1. (100)-oriented MgO with a clean surface, ligand transfer O* + GeF4 → O-GeF3* + F*, which hands F to a top Mg atom (originally bonded to 5 O), 1.41 nm² cell: r2SCAN+rVV10 ZPE correction to the adsorption energy before reaction 0.05 eV, zero-point correction to ΔEr, infinitely separated reactants to product 0.02 eV
2. otherwise unpassivated InSb(110) surface, reaction PH3(g) + Cl* → PH2* + HCl(g) (exchange with a surface group; the molecule's H atom bonds to the surface group's Cl atom, and the rest of the molecule stays on the surface) at a surface In atom, a neighbouring Sb bears H, 1.80 nm² cell: r2SCAN+rVV10 ZPE correction to the adsorption energy of the unreacted adsorbed state 0.07 eV, change in the reaction energy on including ZPE, for separated reactants going to separated products -0.03 eV